TiCo2Ga (I4/mmm); PBEsol+DMFT; largest long-lived d-shell local moment in the paramagnetic state: 0.375 μ_B; maximum instantaneous local moment of a d shell: 1.577 μ_B; quasi-particle mass in units of the bare band mass: 1.709